first Ge-Si hydrolysis transition state (SiGe cluster model GeH3-SiH3, aqueous), 3 further explicit waters, in pure water, direct path with no adduct; at this point: Ge-O forms and Ge-Si breaks
functional: ωB97M-V/SMD//B3LYP-D4
Ge-Si Wiberg bond order (bond to the leaving group): 0.10
intrinsic atomic orbital charge on the central Ge: 0.78 e
intrinsic atomic orbital charge on the leaving Si: -0.28 e
Ge-O Wiberg bond order (forming bond): 0.52

GeH2(OH)-SiH3 in water, prior to attack on the bond marked by the dash
functional: ωB97M-V/SMD//B3LYP-D4
Ge-Si Wiberg bond order (bond to the leaving group): 0.98
intrinsic atomic orbital charge on the central Ge: 0.67 e
intrinsic atomic orbital charge on the leaving Si: 0.43 e
HOMO energy: -10.157 eV
LUMO energy (may be a diffuse state): 1.017 eV

second transition state in the aqueous oxidation of the Ge-Si bond of GeH-Si at a corner of a ten-atom cage cut from silicon and capped with H, as on a (111) face, with Si elsewhere (a cluster model of SiGe) by H2O2, 3 further explicit waters, etchant at 1 mol/L, multistep oxidation; at this point: Ge-O forms, Ge-Si breaks, O-O breaks and 2 H transfers
functional: ωB97M-V/SMD//B3LYP-D4
Ge-Si Wiberg bond order (bond to the leaving group): 0.56
intrinsic atomic orbital charge on the central Ge: -0.21 e
intrinsic atomic orbital charge on the leaving Si: 0.66 e
Ge-O Wiberg bond order (forming bond): 0.13

first intermediate in the aqueous oxidation of the Ge-Si bond of Ge(GeH3)2(OH)-SiH3 (a cluster model of SiGe) by HO2⁻, 3 further explicit waters, etchant at 1 mol/L, multistep oxidation; at this point: with the bond whole
functional: ωB97M-V/SMD//B3LYP-D4
Ge-Si Wiberg bond order (bond to the leaving group): 0.89
intrinsic atomic orbital charge on the central Ge: 0.33 e
intrinsic atomic orbital charge on the leaving Si: 0.59 e

second transition state in the aqueous oxidation of the Ge-Si bond of Ge(SiH3)2F-SiH3 (a cluster model of SiGe) by peracetic acid, 3 further explicit waters, etchant at 1 mol/L, multistep oxidation; at this point: Ge-O forms, Ge-Si breaks, O-O breaks and H transfer
functional: ωB97M-V/SMD//B3LYP-D4
Ge-Si Wiberg bond order (bond to the leaving group): 0.73
intrinsic atomic orbital charge on the central Ge: 0.26 e
intrinsic atomic orbital charge on the leaving Si: 0.70 e
Ge-O Wiberg bond order (forming bond): 0.13

the second transition state in the aqueous oxidation of the Ge-Si bond of GeHF2-SiH3 (a cluster model of SiGe) by H2O2, 3 further explicit waters, etchant at 1 mol/L, multistep oxidation; at this point: Ge-Si breaks and H transfer
functional: ωB97M-V/SMD//B3LYP-D4
Ge-Si Wiberg bond order (bond to the leaving group): 0.49
intrinsic atomic orbital charge on the central Ge: 0.80 e
intrinsic atomic orbital charge on the leaving Si: 0.79 e

intermediate in the aqueous cleavage of the Ge-Si bond of Ge(SiH3)(OH)2-SiH3 (a cluster model of SiGe) by HO2⁻ (keeping its O-O bond), 3 further explicit waters, etchant at 1 mol/L, associative path; at this point: adduct
functional: ωB97M-V/SMD//B3LYP-D4
Ge-Si Wiberg bond order (bond to the leaving group): 0.92
intrinsic atomic orbital charge on the central Ge: 0.86 e
intrinsic atomic orbital charge on the leaving Si: 0.40 e

transition state in the aqueous cleavage of the Ge-Si bond of GeH2(SiH3)-SiH3 (a cluster model of SiGe) by HF2⁻ with NH4⁺, 3 further explicit waters, etchant at 1 mol/L, its parts already together, direct path with no adduct; at this point: Ge-F forms, Ge-Si breaks and H transfer
functional: ωB97M-V/SMD//B3LYP-D4
Ge-Si Wiberg bond order (bond to the leaving group): 0.19
intrinsic atomic orbital charge on the central Ge: 0.61 e
intrinsic atomic orbital charge on the leaving Si: -0.03 e
Ge-F Wiberg bond order (forming bond): 0.48

TS2 (aqueous Ge–Si cleavage by OH⁻, GeF3-SiH3 cluster model of SiGe), 3 further explicit waters, etchant at 1 mol/L, associative path; at this point: Ge-O forms, Ge-Si breaks and H transfer
functional: ωB97M-V/SMD//B3LYP-D4
Ge-Si Wiberg bond order (bond to the leaving group): 0.12
intrinsic atomic orbital charge on the central Ge: 1.83 e
intrinsic atomic orbital charge on the leaving Si: -0.16 e
Ge-O Wiberg bond order (forming bond): 0.52

second transition state in the aqueous oxidation of the Ge-Si bond of GeH2(SiH3)-SiH3 (a cluster model of SiGe) by H2O2, 3 further explicit waters, etchant at 1 mol/L, multistep oxidation; at this point: Ge-O forms, Ge-Si breaks, O-O breaks and 2 H transfers
functional: ωB97M-V/SMD//B3LYP-D4
Ge-Si Wiberg bond order (bond to the leaving group): 0.60
intrinsic atomic orbital charge on the central Ge: -0.08 e
intrinsic atomic orbital charge on the leaving Si: 0.76 e
Ge-O Wiberg bond order (forming bond): 0.12

third transition state in the aqueous oxidation of the Ge-Si bond of Ge(SiH3)(OH)2-SiH3 (a cluster model of SiGe) by HO2⁻, 3 further explicit waters, etchant at 1 mol/L, multistep oxidation; at this point: Ge-Si breaks
functional: ωB97M-V/SMD//B3LYP-D4
Ge-Si Wiberg bond order (bond to the leaving group): 0.30
intrinsic atomic orbital charge on the central Ge: 0.52 e
intrinsic atomic orbital charge on the leaving Si: 0.88 e

transition state in the aqueous oxidation of the Ge-Si bond of GeH(GeH3)2-SiH3 (a cluster model of SiGe) by peracetic acid, 3 further explicit waters, etchant at 1 mol/L, one-step oxidation; at this point: Ge-O forms, Si-O forms, Ge-Si breaks, O-O breaks and 4 H transfers
functional: ωB97M-V/SMD//B3LYP-D4
Ge-Si Wiberg bond order (bond to the leaving group): 0.74
intrinsic atomic orbital charge on the central Ge: -0.06 e
intrinsic atomic orbital charge on the leaving Si: 0.67 e
Ge-O Wiberg bond order (forming bond): 0.14

TS2 (aqueous Ge–Si cleavage by OH⁻, Ge(GeH3)2(OH)-SiH3 cluster model of SiGe), 3 further explicit waters, etchant at 1 mol/L, associative path; at this point: Ge-Si breaks
functional: ωB97M-V/SMD//B3LYP-D4
Ge-Si Wiberg bond order (bond to the leaving group): 0.12
intrinsic atomic orbital charge on the central Ge: 0.87 e
intrinsic atomic orbital charge on the leaving Si: -0.30 e

first transition state in the aqueous oxidation of the Ge-Si bond of Ge(OSiH3)(SiH3)2-SiH3 (a cluster model of SiGe under its native oxide) by peracetic acid, 3 further explicit waters, etchant at 1 mol/L, multistep oxidation; at this point: Si-O forms and H transfer
functional: ωB97M-V/SMD//B3LYP-D4
Ge-Si Wiberg bond order (bond to the leaving group): 0.89
intrinsic atomic orbital charge on the central Ge: 0.23 e
intrinsic atomic orbital charge on the leaving Si: 0.61 e

transition state in the aqueous cleavage of the Ge-Si bond of Ge(GeH3)(SiH3)(OH)-SiH3 (a cluster model of SiGe) by water, 3 further explicit waters, in pure water, direct path with no adduct; at this point: Ge-O forms, Ge-Si breaks and H transfer
functional: ωB97M-V/SMD//B3LYP-D4
Ge-Si Wiberg bond order (bond to the leaving group): 0.16
intrinsic atomic orbital charge on the central Ge: 0.79 e
intrinsic atomic orbital charge on the leaving Si: -0.24 e
Ge-O Wiberg bond order (forming bond): 0.52

TS2 of the aqueous Ge(SiH3)(OH)2-SiH3 + F⁻ reaction (Ge–Si cleavage, cluster model of SiGe), 4 further explicit waters, etchant at 1 mol/L, associative path; at this point: Ge-Si breaks
functional: ωB97M-V/SMD//B3LYP-D4
Ge-Si Wiberg bond order (bond to the leaving group): 0.12
intrinsic atomic orbital charge on the central Ge: 1.32 e
intrinsic atomic orbital charge on the leaving Si: -0.28 e